Simulation summary

## wurtzite AlN, N self-interstitial (N<sub>i</sub>)
HSE results
transition level above valence band (+2/+1): 0.42 eV
transition level below conduction band (+2/+1): 5.18 eV
transition level above valence band (+1/0): 2.22 eV
transition level below conduction band (+1/0): 3.38 eV
transition level above valence band (0/-1): 2.74 eV
transition level below conduction band (0/-1): 2.86 eV